Task: estimate the HSE06 result for the (110) surface of ScCo [Pm-3m] (13.0 Å slab) (remark: doubtful).
Answer: workfunction 4.14 eV

Q: What does HSE06 give for Zr3Ni4Ge2Si2 [Immm]?
A: The mean atomic volume is 14.4 Å3/atom.

Task: estimate the HSE06 result for the (100) surface of LaZn4 [Cmcm] (12.5 Å slab) (remark: doubtful).
Answer: density of electronic states g(E) within roughly 0.2 eV on either side of the Fermi level 0.478 states/eV per atom

Task: estimate the r²SCAN+SOC result for a neutral Ge vacancy defect (Vac_Ge) (site 4 of 12) in ordered Sn0.125Ge0.75Si0.125 [Cm] (32-site supercell).
Answer: density of electronic states g(E) within roughly 0.4 eV on either side of the Fermi level 0.135 states/eV per atom

Task: estimate the HSE06+D3 result for InClBr2 [P1].
Answer: a 6.627 angstrom, b lattice parameter 6.827 angstrom, unit cell dimension c 6.705 angstrom, theoretical density 4.125 g/cm^3, average nearest-neighbor distance ⟨d_NN⟩ 2.611 angstrom and mean spacing of neighbouring layers 6.461 angstrom

Q: What does LDA give for a P dopant on a N site (P_N) (site 1 of 2) in Sc5N4 [R-3m] (doped with 6.25% phosphorus)?
A: The density of electronic states g(E) within roughly 0.4 eV on either side of the Fermi level is 0.322 states/eV per atom.

Q: What does vdW-DF-C09 give for V2Mo2Al3 [R-3m]?
A: The density of electronic states g(E) within roughly 0.4 eV on either side of the Fermi level is 0.627 states/eV per atom.

Task: estimate the HSE06+D3 result for a sheet of ZrS2Br2 [C2/m] (3 layers).
Answer: average nearest-neighbor distance ⟨d_NN⟩ 2.417 angstrom, geometric thickness (center to center of the outermost atoms) 17.39 angstrom and mean spacing of neighbouring layers 6.725 angstrom